Crystal & Space group & System & Method & Calculated band gap [eV] \\
\hline
RbKCa$_2$Sb$_2$ & P4mm & - & DD-RSH-CAM & 2.34 \\
MgHg4STe4 & I-4m2 & - & HSE06 & 0.50 \\
Hf$_3$ZrSn$_2$C$_2$ & P3m1 & - & HSE06 & 0.00 \\
ZrMo$_2$AlN$_4$ & P3m1 & in the WMo$_2$AlN$_4$ lattice & HSE06 & 0.00 \\
HfCo$_3$B & Pm$\bar{3}$m & - & HISS & 0.00 \\
HgZnSe$_2$ & P3m1 & in the HgZnS$_2$ lattice & MS2 & 0.21 \\
CoNi$_2$Cd$_3$ & P4/mmm & - & HSE06 & 0.00 \\
InGa$_5$B$_2$Sb$_8$ & R3m & - & HISS & 0.00 \\
Fe$_5$Ga & Cmmm & under biaxial strain of -1.6% in the (001) plane & HSE06 & 0.00 \\
TaMoAu$_2$ & Pmmm & in the TaMoIr$_2$ lattice & MS2 & 0.00 \\
BSi2As & I-42d & +0.75% biaxial strain in the (001) plane & B3PW91 & 1.09 \\
Zr$_4$RuRh & P4/mmm & - & HSE06 & 0.00 \\
NaSr$_2$InI$_2$Br$_4$ & P1 & at p = 0.5 GPa & DD-r2SCANH & 5.17 \\
Al4PSb3 & P-4m2 & - & GGA-PBEsol & 0.74 \\
anticotunnite Li$_2$S & - & under biaxial strain of -0.5% in the (100) plane & DD-r2SCANH & 5.99 \\
Cs2BaCaZnSe4 & Cm & - & r2SCAN+D3(BJ)-ATM & 2.07 \\